Crystal  System  Theory  Remark  Initial-state gallium 1s core-electron binding energy minus its mean value in the film without defects [eV]  Ga 1s BE shift (initial state only, same atom, defective minus pristine) [eV]
reduced-density amorphous InGaZnO4 (ρ = 4.75 g cm⁻³)  Ga atom (neighbours O at 1.90, 1.91, 1.95, 2.06 and 2.15 Å; nearest metal In at 3.11 Å; 2.55 Å from the defect) at interstitial H (charge +1; as a hydroxyl; nearest metals Zn at 2.5 Å, Ga at 2.6 Å, Zn at 2.6 Å, In at 2.6 Å and In at 2.8 Å)  r2SCAN  not checked against measurements; a learned potential made the glass; without the cell's charged background, about 0.2 eV higher per unit of positive charge; with the core hole its sign may differ  0.88  0.57
amorphous Ga2O3 (a-Ga2O3)  Ga atom (bonded to 4 O; 3.02 Å from the defect) at interstitial H (charge -1; as H on metal; nearest metals Ga at 1.5 Å, Ga at 2.9 Å, Ga at 2.9 Å, Ga at 3.0 Å and Ga at 3.0 Å)  r2SCAN  not checked against measurements; a learned potential made the glass; usually not the lowest form at this charge; includes a lasting rearrangement of the glass; without the cell's charged background, about 0.2 eV higher per unit of positive charge; with the core hole its sign may differ  0.06  0.13
amorphous InGaO_x (In/Ga = 1/1)  Ga atom (bonded to 4 O; 3.56 Å from the defect) at an O vacancy holding one H (charge -1; as H on metal; the missing O was bonded to 3 In and 1 Ga; nearest metals Ga at 1.7 Å, In at 1.8 Å, In at 2.5 Å, Ga at 3.6 Å and Ga at 3.7 Å)  r2SCAN  not checked against measurements; a learned potential made the glass; metals trap two of the electrons, and in HSE06 such forms are almost never as stable as charge +1; without the cell's charged background, about 0.2 eV higher per unit of positive charge; with the core hole its sign may differ  -0.13  -0.19
amorphous GaZnO_x (Ga/Zn = 5/1)  Ga atom (bonded to 5 O; 3.21 Å from the defect) at an O vacancy (charge 0; the missing O was bonded to 3 Ga; nearest metals Ga at 1.4 Å, Ga at 1.5 Å, Ga at 2.1 Å, Ga at 3.2 Å and Ga at 3.3 Å)  r2SCAN  not checked against measurements; a learned potential made the glass; with the core hole its sign may differ  -0.57  -0.59
amorphous In-Ga-Zn oxide (In:Ga:Zn = 1:3:2)  Ga atom (bonded to 5 O; 3.48 Å from the defect) at an O vacancy holding two H (charge 0; as two H on metals; the missing O was bonded to 1 Ga and 3 Zn; nearest metals Ga at 1.8 Å, Zn at 2.0 Å, Zn at 2.2 Å, Zn at 2.2 Å and Ga at 3.0 Å)  r2SCAN  not checked against measurements; a learned potential made the glass; with the core hole its sign may differ  0.15  0.18
In-Ga-Zn oxide (amorphous, 1:3:6 metal atomic ratio)  Ga atom (with a share of the trapped electrons; neighbours O at 1.84, 1.87 and 1.93 Å; nearest metal Ga at 2.37 Å; 5.21 Å from the defect) at an O vacancy holding one H (charge -1; as H on metal; the missing O was bonded to 1 Ga and 3 Zn; nearest metals Ga at 1.8 Å, Zn at 1.9 Å, Zn at 2.2 Å, Zn at 2.6 Å and Zn at 3.3 Å)  r2SCAN  not checked against measurements; a learned potential made the glass; metals trap two of the electrons, and in HSE06 such forms are almost never as stable as charge +1; without the cell's charged background, about 0.2 eV higher per unit of positive charge; with the core hole its sign may differ  -0.19  -0.22